DFT results

We ran hybrid DFT (HSE06) on Ru_In in wurtzite InN (remark: this charge state isn't settled) and found that its distance from the Ru atom to its nearest neighbour, N (charge +3) is 1.87 Å, its displacement of the Ru atom from the lattice site (charge +3) is 0.01 Å, its distance from the Ru atom to its nearest neighbour, N (charge +2) is 1.91 Å and its displacement of the Ru atom from the lattice site (charge +2) is 0.03 Å.

We ran DD-RSH-CAM on Mg_Zr in ordered Hf₀.₅Zr₀.₅O₂ (space group P-1) (an ordered alloy) and found that its distance from the Mg atom to its nearest neighbour, O (charge -2) is 2.03 Å and its displacement of the Mg atom from the lattice site (charge -2) is 0.09 Å.

When gaseous S(OH)2 (name: dihydroxosulfur) is calculated with ωB97M-V//ωB97X-D3(BJ), the change in the cation's energy on relaxing from the neutral's geometry is -0.51 eV.

We ran transition-state theory on r2SCAN+rVV10 on one Ar atom in amorphous Nb2O5 (at one cell's bottleneck, in a ring of 7 Nb and 7 O atoms, centred 1.84 Å from the nearest atom of the undisturbed glass, closest contact Ar to O 2.46 Å) (remark: not checked against measurements; a learned potential made the glass; bonds of the glass change; uncertain by an order of magnitude or more; a real film may be far more permeable) and found that its log10 of the permeability in mol/(m s Pa) (that cell's, dilute gas, 25 °C) is -54.9, its log10 of the permeability in mol/(m s Pa) (that cell's, dilute gas, 200 °C) is -39.8 and its log10 of the permeability in mol/(m s Pa) (that cell's, dilute gas, 400 °C) is -32.2.

When a Cl atom (in Cl3Ti; bonded to Ti; one of 2 alike) of the adsorbed product of the step O-H* + TiCl4 → O-TiCl3* + HCl on amorphous InGaZnO₄ with a surface OH density of 6.9 nm⁻² (coverage 0.86 per nm²) is calculated with r2SCAN ΔSCF on r2SCAN+rVV10 geometries (remark: not checked against measurements; one small patch, and a learned potential made the glass; the surface is metastable, as it has a lower form; the product may have lower forms), the core-level Cl 2p3/2 binding-energy shift (relative to Cl bonded to Ti in gaseous TiCl4) is -2.58 eV, the initial-state part of the Cl 2p3/2 shift (relative to Cl bonded to Ti in gaseous TiCl4) is -1.64 eV and the final-state (screening) part of the Cl 2p3/2 shift (relative to Cl bonded to Ti in gaseous TiCl4) is -0.94 eV.

When MoO₂Cl₂* → MoO₂Cl* + Cl* on Mo(110) precovered with 3.6 CH₃/nm² (1.12 nm² cell) is calculated with rev-vdW-DF2 (remark: this method missed its lab check on clean surfaces' barriers), the activation barrier from the adsorbed reactant is 0.28 eV, the energy of the transition state relative to the gas-phase reactant is -4.16 eV and the energy of the transition state less that on the clean surface, both relative to the gas is 0.33 eV.

We ran LDA on r2SCAN+rVV10 geometries on an Mg_Al + O_N complex at the (10-10)-plane 180° domain wall in wurtzite AlN (the zigzag inversion boundary IDB*, charge 0, defect at (0.333, 0.667, 0) and (-0.333, 0.333, 0) of the non-polar parent's cell, one defect per 93 Å² of wall, wall moving held flat) (remark: not checked against measurements) and found that its highest overall climb for the wall to pass the defect (easier direction) is 3.186 eV, its highest overall climb for the wall to pass the defect (harder direction) is 3.188 eV and its barrier for the same area of wall without the defect is 2.976 eV.

We ran RPBE on off-center N on the Ir site in Ir (space group Fm-3m) (remark: not checked against measurements) and found that its formation energy relative to that of N's most stable site is 0.74 eV.

We ran r2SCAN+rVV10 on the reaction Si-O + HF → Si-F + H-O of one molecule with one Si-O bond in compacted amorphous SiO₂ (at the bond with the lowest transition state found) (remark: barely checked against measurements; the glass is a bond-switching model; probably about 0.2 eV too low, to judge by coupled cluster on molecules) and found that its activation barrier (from the molecule's lowest state beside the bond) is 0.58 eV.

When LuCd₂ (space group P6/mmm) (r2SCAN structure) is calculated with LAK + Boltzmann transport with a constant mean free path (remark: not checked against measurements; the lattice has imaginary phonons at 295 K in one or more functionals), the transverse orbital magnetoresistance Δρ/ρ (averaged over three axes, with field times mean free path at 100 T nm) is 0.69 %, the transverse orbital magnetoresistance Δρ/ρ (averaged over three axes, with field times mean free path at 1000 T nm) is 22 %, the longitudinal orbital magnetoresistance Δρ/ρ (averaged over three axes, with field times mean free path at 100 T nm) is 0.25 % and the longitudinal orbital magnetoresistance Δρ/ρ (averaged over three axes, with field times mean free path at 1000 T nm) is 8.3 %.

When polar orthorhombic (Pca21) Hf₀.₂₅Zr₀.₇₅O₂ with Ca on 3.12% of the cation sites and compensating vacancies on 1.56% of the O sites (stress-free, one quasi-random Zr24Hf7CaO63 cell, single domain, axis 1 the long one and 3 along the polarization as counted from fluorite) is calculated with r2SCAN+rVV10 (remark: not checked against measurements), the elastic constant C44 is 85 GPa, the elastic constant C55 is 83 GPa and the elastic constant C66 is 117 GPa.

When the F_O–N_O complex in baddeleyite-type HfO₂ (in its lowest form at each charge) is calculated with hybrid DFT (HSE06) (remark: not checked against measurements), the relaxation volume (charge -1, Fermi level at the valence band top) is 4.1 Å³ and the relaxation volume (charge -1, Fermi level at the conduction band bottom) is 4.0 Å³.

When the hydrolytic cleavage of the Si-Si bond of SiH₂(OH)-SiH(SiH₃)₂ in liquid water (cluster model for Si) (3 further explicit waters, in pure water, direct path with no adduct) is calculated with B3LYP-D4/C-PCM (remark: this method missed its lab check), the Gibbs energy rise at 25 °C (between the two points that set ωB97M-V's barrier) is 98.7 kJ/mol.

We ran HSE06 on r2SCAN geometries on an O atom (neighbours Zn at 1.95 Å (which has 4 O), Zn at 2.01 Å (4 O), In at 2.04 Å (4 O), Zn at 2.34 Å (5 O); 3.06 Å from the defect) at an O vacancy (charge 0; the missing O was bonded to 3 In and 1 Zn; nearest metals Zn at 1.7 Å, In at 2.1 Å, In at 2.1 Å, In at 2.6 Å and In at 3.5 Å) in amorphous In-Ga-Zn oxide (In:Ga:Zn = 2:1:1) (remark: such values missed their lab check; a learned potential made the glass) and found that its quadrupole coupling C_Q of ¹⁷O is -2.54 MHz and its field-gradient asymmetry η is 0.42.

When the fcc Rh(111) / about 5 Å of melt-quenched TaN / fcc Rh(111) junction (the lowest in energy of 3 small samples, listed from the bottom up, close-packed rows parallel, the two leads aligned) is calculated with DFT (r2SCAN) (remark: a learned potential made the glass), the net Bader charge per area of the lower Rh is -5.4 e/nm², the net Bader charge per area of the TaN is 9.4 e/nm² and the net Bader charge per area of the upper Rh is -4.0 e/nm².

When HfO₂ in the tetragonal P42/nmc structure with La replacing 6.25% of the cations, charge-balanced by vacancies on 1.56% of the O sites (clamped to the polar phase's (111) plane at +1% biaxial strain, in its own lowest orientation, one quasi-random Hf30La2O63 cell) is calculated with r2SCAN+rVV10 (remark: not checked against measurements; the tetragonal cell is distorted, and is tetragonal only on average), the mean optical permittivity is 4.70.